{"compound": "pyrite-type RhSe2", "space_group": "Pa-3", "system": "(001) surface, 9.1 Å film", "method": "PBE", "average nearest-neighbour interatomic distance [Å]": 2.481, "distance between the top and bottom atomic planes of the slab [Å]": 7.560, "minimum nearest-neighbour distance [Å]": 2.455}
{"compound": "HgAg₃", "space_group": "No. 221", "method": "LDA", "formation enthalpy [eV per atom]": -0.02}